Computed values

compound, space group, functional, result, expt.
trigonal Sr3TeS2, "P-3m1, No. 164", r²SCAN, crystal density 4.10 g/cm3; energy relative to competing phases 38 meV/atom; cohesive energy 4.55 eV atom⁻¹, -
Zr6CoBi2, P-62m, r²SCAN, crystal density 8.57 g/cm3; energy relative to competing phases -42 meV/atom; cohesive energy 5.22 eV atom⁻¹; D(EF) 0.66 per eV per atom, -
orthorhombic InIr3S5, "Pmn2_1, No. 31", r²SCAN, crystal density 9.19 g/cm3; energy relative to competing phases 123 meV/atom; cohesive energy 4.70 eV atom⁻¹, -
monoclinic NiPd8As, "C2/m, No. 12", PBE, crystal density 10.95 g/cm3; energy relative to competing phases 44 meV/atom; cohesive energy 3.86 eV atom⁻¹; D(EF) 1.33 per eV per atom, -
monoclinic Fe3Cl8, "P2/m, No. 10", r²SCAN+rVV10, crystal density 3.03 g/cm3; energy relative to competing phases 28 meV/atom; cohesive energy 3.42 eV atom⁻¹; D(EF) 0.50 per eV per atom, -
triclinic BeMnAl2O6, "P-1, No. 2", r²SCAN+U, crystal density 4.18 g/cm3; energy relative to competing phases 45 meV/atom, -
Lu3PbC, Pm-3m, r²SCAN, crystal density 11.51 g/cm3; cohesive energy 5.37 eV atom⁻¹; D(EF) 0.43 per eV per atom, -
HfF4, I4/mmm, r²SCAN, crystal density 6.39 g/cm3; cohesive energy 5.92 eV atom⁻¹, "HfF4 (C2/c): cohesive energy 5.97 eV per atom (heats of formation); HfF4 (monoclinic, C2/c): density 7.1 g/cm³ (298 K)"
orthorhombic Li2AgNbO4, "Pmn2_1, No. 31", r²SCAN, crystal density 4.51 g/cm3; energy relative to competing phases 63 meV/atom; cohesive energy 5.13 eV atom⁻¹, -
hexagonal LuCdAl, "P-6m2, No. 187", r²SCAN, crystal density 8.06 g/cm3; cohesive energy 3.38 eV atom⁻¹; D(EF) 0.28 per eV per atom, -
cubic TiW5Tc2, "Pn-3m, No. 224", r²SCAN, crystal density 15.65 g/cm3; cohesive energy 7.26 eV atom⁻¹; D(EF) 0.407 per eV per atom, -
tetragonal Hf4TaAu5, "P4/n, No. 85", PBE, crystal density 16.21 g/cm3; cohesive energy 5.37 eV atom⁻¹; D(EF) 0.47 per eV per atom, -
Li3SbS4, I-42m, r²SCAN, crystal density 2.58 g/cm3; energy relative to competing phases -25 meV/atom; cohesive energy 3.38 eV atom⁻¹, -
B5SeS4, P-1, r²SCAN, crystal density 2.88 g/cm3; energy relative to competing phases 12 meV/atom; cohesive energy 4.95 eV atom⁻¹, -
Hg2GeO4, I41/a, r²SCAN+U, crystal density 6.92 g/cm3, -
orthorhombic PbPd3O6, "Cmmm, No. 65", r²SCAN, crystal density 8.42 g/cm3; energy relative to competing phases 24 meV/atom; cohesive energy 3.89 eV atom⁻¹; D(EF) 0.59 per eV per atom, -